{"formula": "Sr₂Hf₂Ta₂O₁₁", "sg": "P2₁/m, No. 11", "xc": "HSE", "calculated E_gap [eV]": 5.04}
{"formula": "K₂Pt₃Ge", "sg": "Cmcm, No. 63", "xc": "r²SCAN", "calculated E_gap [eV]": 0.00}
{"formula": "CaBiO₂I", "sg": "I4mm, No. 107", "xc": "HSE", "calculated E_gap [eV]": 2.96}
{"formula": "RbYO2", "sg": "R-3m", "xc": "DD-r²SCANH with spin-orbit coupling", "calculated E_gap [eV]": 6.52}
{"formula": "ZrTiFe2Sb2", "sg": "P-4m2", "xc": "r²SCAN+rVV10", "calculated E_gap [eV]": 0.00}
{"formula": "BaPb₂TeO₆", "sg": "R3̄, No. 148", "xc": "DD-r²SCANH with spin-orbit coupling", "calculated E_gap [eV]": 4.84}
{"formula": "Ag4SO4", "sg": "I-42m", "xc": "r²SCAN", "calculated E_gap [eV]": 0.00}
{"formula": "NaAuSb", "sg": "Cmcm", "xc": "r²SCAN", "calculated E_gap [eV]": 0.00}
{"formula": "RbTiF4", "sg": "Imma", "xc": "r²SCAN", "calculated E_gap [eV]": 0.96}
{"formula": "VSeBr", "sg": "Pmmn", "xc": "r²SCAN", "calculated E_gap [eV]": 0.00}
{"formula": "Na2TiO3", "sg": "Cmc21", "xc": "HSE", "calculated E_gap [eV]": 5.77}
{"formula": "Ba₃In₂P₄", "sg": "C2/c, No. 15", "xc": "HSE", "calculated E_gap [eV]": 1.82}
{"formula": "Cu2GaBS4", "sg": "I-4", "xc": "HSE", "calculated E_gap [eV]": 3.08}
{"formula": "TiW₂B₄C", "sg": "P6₃/mmc, No. 194", "xc": "r²SCAN", "calculated E_gap [eV]": 0.00}
{"formula": "Tl₂PbO₂", "sg": "P3̄m1, No. 164", "xc": "GGA-PBEsol", "calculated E_gap [eV]": 0.00}
{"formula": "CuScSe₂", "sg": "P3m1, No. 156", "xc": "HSE", "calculated E_gap [eV]": 1.54}